Computed values

When RbTlWCl6 (space group P-31c) is calculated with r2SCAN+U+rVV10, the electrons per atom (filled shells, Cl 3p) is 5.5 and the band centre from the valence band top (filled shells, Cl 3p) is -2.54 eV.
We ran r2SCAN+rVV10 on LaPt$_4$Bi$_{12}$ (space group Im-3, no. 204) and found that its electrons per atom (filled shells, La 5d) is 2.0, its band centre from the Fermi level (filled shells, La 5d) is -2.35 eV, its electrons per atom (filled shells, La 4f) is 0.2, its band centre from the Fermi level (filled shells, La 4f) is -1.22 eV, its electrons per atom (filled shells, Pt 5d) is 9.0 and its band centre from the Fermi level (filled shells, Pt 5d) is -3.70 eV.
We ran DFT-r2SCAN on Hf$_3$AuIn$_2$ (space group P4/mmm, no. 123) and found that its electrons per atom (filled shells, In 5p) is 2.3 and its band centre from the Fermi level (filled shells, In 5p) is -3.18 eV.
When ZrPtZn$_3$ (space group P2$_1$/m, no. 11) is calculated with DFT-r2SCAN, the electrons per atom (filled shells, Zr 4d) is 3.5, the band centre from the Fermi level (filled shells, Zr 4d) is -2.11 eV, the electrons per atom (filled shells, Pt 5d) is 9.2, the band centre from the Fermi level (filled shells, Pt 5d) is -3.61 eV, the electrons per atom (filled shells, Zn 3d) is 9.9 and the band centre from the Fermi level (filled shells, Zn 3d) is -7.53 eV.
We ran DFT-r2SCAN on MgNi$_4$Au (space group F-43m, no. 216) and found that its electrons per atom (filled shells, Ni 3d) is 8.9, its band centre from the Fermi level (filled shells, Ni 3d) is -1.78 eV, its electrons per atom (filled shells, Au 5d) is 9.7 and its band centre from the Fermi level (filled shells, Au 5d) is -4.89 eV.
We ran DFT-r2SCAN on MgVRu$_2$ (space group P4/mmm, no. 123) and found that its electrons per atom (filled shells, V 3d) is 3.7, its band centre from the Fermi level (filled shells, V 3d) is -2.50 eV, its electrons per atom (filled shells, Ru 4d) is 7.6 and its band centre from the Fermi level (filled shells, Ru 4d) is -2.29 eV.
We ran DFT-r2SCAN on K$_3$In$_2$RhO$_6$ (space group C2/m, no. 12) and found that its electrons per atom (filled shells, Rh 4d) is 7.3, its band centre from the valence band top (filled shells, Rh 4d) is -1.80 eV, its electrons per atom (filled shells, O 2p) is 5.0 and its band centre from the valence band top (filled shells, O 2p) is -3.11 eV.
When AgGa$_2$Al (space group P3m1, no. 156) is calculated with DFT-r2SCAN, the electrons per atom (filled shells, Ag 4d) is 9.8, the band centre from the Fermi level (filled shells, Ag 4d) is -5.11 eV, the electrons per atom (filled shells, Ga 4s) is 1.3, the band centre from the Fermi level (filled shells, Ga 4s) is -5.50 eV, the electrons per atom (filled shells, Ga 4p) is 2.0 and the band centre from the Fermi level (filled shells, Ga 4p) is -4.15 eV.
We ran DFT-r2SCAN on Ag$_3$PdF$_7$ (space group Cm, no. 8) and found that its electrons per atom (filled shells, Ag 4d) is 9.8, its band centre from the valence band top (filled shells, Ag 4d) is -1.39 eV, its electrons per atom (filled shells, Pd 4d) is 7.7, its band centre from the valence band top (filled shells, Pd 4d) is -4.40 eV, its electrons per atom (filled shells, F 2p) is 5.6 and its band centre from the valence band top (filled shells, F 2p) is -4.28 eV.
We ran DFT-r2SCAN on HfPdAuGa (space group F-43m, no. 216) and found that its electrons per atom (filled shells, Ga 4s) is 1.2, its band centre from the Fermi level (filled shells, Ga 4s) is -7.18 eV, its electrons per atom (filled shells, Ga 4p) is 2.6 and its band centre from the Fermi level (filled shells, Ga 4p) is -3.62 eV.
We ran DFT-r2SCAN on Cd$_2$ScSbO$_6$ (space group R3, no. 146) and found that its electrons per atom (filled shells, Cd 4d) is 9.9, its band centre from the valence band top (filled shells, Cd 4d) is -6.36 eV, its electrons per atom (filled shells, Sc 3d) is 1.2, its band centre from the valence band top (filled shells, Sc 3d) is -2.83 eV, its electrons per atom (filled shells, Sb 5s) is 0.7 and its band centre from the valence band top (filled shells, Sb 5s) is -7.73 eV.
When CsHgF$_4$ (space group C2/c, no. 15) is calculated with DFT-r2SCAN, the electrons per atom (filled shells, Cs 5p) is 6.0, the band centre from the valence band top (filled shells, Cs 5p) is -5.29 eV, the electrons per atom (filled shells, Hg 5d) is 9.5, the band centre from the valence band top (filled shells, Hg 5d) is -5.20 eV, the electrons per atom (filled shells, F 2p) is 5.6 and the band centre from the valence band top (filled shells, F 2p) is -2.34 eV.
We ran r2SCAN+rVV10 on C16H8F4I2N2S (space group C2/c) and found that its electrons per atom (filled shells, C 2p) is 2.6, its band centre from the valence band top (filled shells, C 2p) is -5.49 eV, its electrons per atom (filled shells, H 1s) is 0.7, its band centre from the valence band top (filled shells, H 1s) is -6.38 eV, its electrons per atom (filled shells, N 2p) is 3.6 and its band centre from the valence band top (filled shells, N 2p) is -4.19 eV.
We ran r2SCAN+rVV10 on Cs$_3$Au$_3$As$_2$ (space group R-3m, no. 166) and found that its electrons per atom (filled shells, As 4p) is 4.2 and its band centre from the valence band top (filled shells, As 4p) is -1.91 eV.
When TiTa$_2$Si (space group Cmcm, no. 63) is calculated with DFT-r2SCAN, the electrons per atom (filled shells, Ti 3d) is 2.8, the band centre from the Fermi level (filled shells, Ti 3d) is -1.36 eV, the electrons per atom (filled shells, Ta 5d) is 4.1, the band centre from the Fermi level (filled shells, Ta 5d) is -2.05 eV, the electrons per atom (filled shells, Si 3p) is 3.1 and the band centre from the Fermi level (filled shells, Si 3p) is -3.48 eV.
We ran r2SCAN+U on GdAg$_2$CrO$_4$ (space group P-3m1, no. 164) and found that its electrons per atom (filled shells, Ag 4d) is 9.7, its band centre from the valence band top (filled shells, Ag 4d) is -2.98 eV, its electrons per atom (filled shells, Gd 5d) is 1.3, its band centre from the valence band top (filled shells, Gd 5d) is -3.36 eV, its electrons per atom (filled shells, Gd 4f) is 7.1 and its band centre from the valence band top (filled shells, Gd 4f) is -2.52 eV.
When Sr$_2$MgPd$_2$Al (space group Ibam, no. 72) is calculated with DFT-r2SCAN, the electrons per atom (filled shells, Pd 4d) is 9.6, the band centre from the Fermi level (filled shells, Pd 4d) is -3.25 eV, the electrons per atom (filled shells, Al 3p) is 2.4 and the band centre from the Fermi level (filled shells, Al 3p) is -2.96 eV.
When ScNiRhZn (space group F-43m, no. 216) is calculated with DFT-r2SCAN, the electrons per atom (filled shells, Zn 3d) is 10 and the band centre from the Fermi level (filled shells, Zn 3d) is -7.31 eV.
When ZrRh3In2 (space group Cmmm) is calculated with DFT-r2SCAN, the electrons per atom (filled shells, Zr 4d) is 2.8, the band centre from the Fermi level (filled shells, Zr 4d) is -3.23 eV, the electrons per atom (filled shells, Rh 4d) is 8.4, the band centre from the Fermi level (filled shells, Rh 4d) is -2.81 eV, the electrons per atom (filled shells, In 5s) is 1.0 and the band centre from the Fermi level (filled shells, In 5s) is -6.94 eV.
We ran r2SCAN+rVV10 on C22H20N2O3 (space group P1) and found that its electrons per atom (filled shells, N 2p) is 2.5 and its band centre from the valence band top (filled shells, N 2p) is -6.71 eV.
When Zr$_2$TcIr (space group Fm-3m, no. 225) is calculated with DFT-r2SCAN, the electrons per atom (filled shells, Zr 4d) is 3.0, the band centre from the Fermi level (filled shells, Zr 4d) is -3.07 eV, the electrons per atom (filled shells, Tc 4d) is 6.3, the band centre from the Fermi level (filled shells, Tc 4d) is -2.28 eV, the electrons per atom (filled shells, Ir 5d) is 7.9 and the band centre from the Fermi level (filled shells, Ir 5d) is -3.75 eV.
When Mg$_7$Ni$_2$Cu$_2$ (space group C2/m, no. 12) is calculated with DFT-r2SCAN, the electrons per atom (filled shells, Ni 3d) is 9.1, the band centre from the Fermi level (filled shells, Ni 3d) is -1.37 eV, the electrons per atom (filled shells, Cu 3d) is 9.8 and the band centre from the Fermi level (filled shells, Cu 3d) is -3.21 eV.
We ran r2SCAN+U on K$_2$CuCr$_2$O$_8$·2H$_2$O (space group P-1, no. 2) and found that its electrons per atom (filled shells, O 2p) is 4.8, its band centre from the valence band top (filled shells, O 2p) is -2.38 eV, its electrons per atom (filled shells, H 1s) is 0.3 and its band centre from the valence band top (filled shells, H 1s) is -7.23 eV.
We ran DFT-r2SCAN on Mg3Ni2IrIn3 (space group P-62m) and found that its electrons per atom (filled shells, Ni 3d) is 9.0, its band centre from the Fermi level (filled shells, Ni 3d) is -1.46 eV, its electrons per atom (filled shells, Ir 5d) is 8.6, its band centre from the Fermi level (filled shells, Ir 5d) is -2.33 eV, its electrons per atom (filled shells, In 5s) is 1.3 and its band centre from the Fermi level (filled shells, In 5s) is -5.96 eV.